Calculated properties

We ran r2SCAN with HSE06 band edges on Br substituting for O (Br_O) in ZnInGaO₄ (indium gallium zinc oxide) [R3m, #160] (site 3a, first shell 1 × Ga and 3 × Zn at 1.98 Å on average, μi = μi(elemental)) (remark: not converged with the cell's size; not checked against measurements) and found that its midgap formation energy is 1.90 eV and its equilibrium charge state for a mid-gap Fermi level is 1 e.